Task: estimate the HISS result for interstitial H near the interface of Hf0.5Zr0.5O2/SiO2 on Si(001) (0.6 Å into the amorphous SiO2 from interface 2, the first interface of SiO2 with Hf0.5Zr0.5O2, bonded to 1 O at charge +1, bonded to 1 Hf at charge -1) (remark: one site in one model; one charge is only metastable; the H stays a proton, with its electrons on the stack's own atoms; the same calculation in HSE06 missed its lab check).
Answer: transition level above valence band of Si (+1/0) 1.49 eV

Q: What does HSE06 give for a Si dangling bond (backed by two Si and one O) with added S near the interface of HfO2/SiO2 on Si(001) (0.6 Å into the Si from interface 1, the upper (001) face of Si against SiO2) (remark: one site in one model; a lower structure may be missing; the passivant also bonds to other atoms; its rebonding leaves an atom further out short of a bond; this method missed its lab check)?
A: The transition level above valence band of Si (0/-1) is 0.42 eV.

Q: What does r2SCAN give for near-interface Pt_Si–H complex in SiO2/Si(001) model 3 (in the silicon, 3.4 Å away from interface 1) (remark: one site in one model; the passivant doesn't stay bonded at the defect; not checked against measurements)?
A: The transition level above valence band of Si (+1/0) is 0.08 eV and the transition level above valence band of Si (0/-1) is 0.26 eV.

Task: estimate the HISS result for a Si dangling bond (backed by three Si) with B in place of the Si near the interface of HfO2 on Si(001) (0.7 Å into the Si from interface 2, the lower (001) face of Si against HfO2) (remark: one site in one model; the same calculation in HSE06 missed its lab check).
Answer: transition level above valence band of Si (0/-1) 1.07 eV

Task: estimate the HISS result for a regular Si-Si bond with added H and F near the interface of Si4O5N2 on Si(001) (in the silicon, 1.0 Å away from interface 1) (remark: one site in one model; the same calculation in HSE06 missed its lab check).
Answer: transition level above valence band of Si (+2/0) 0.17 eV

Q: What does r2SCAN give for interstitial H near the interfaces of the ZrO2/SiO2 stack on Si(001) (d = 2.1 Å into a-SiO2 from the first SiO2/ZrO2 interface (interface 2), 1×O in the +1 state, 1×Zr in the -1 state) (remark: one site in one model; the same calculation in HSE06 missed its lab check)?
A: The transition level above valence band of Si (+1/-1) is 0.04 eV.

Task: estimate the r2SCAN result for an N vacancy near the interface of Si3N4 on Si(001) (0.3 Å into the amorphous Si3N4 from interface 1) (remark: one site in one model; one charge is only metastable; the defect moves or rebonds away from this site; the same calculation in HSE06 missed its lab check).
Answer: transition level above valence band of Si (+1/-1) 1.98 eV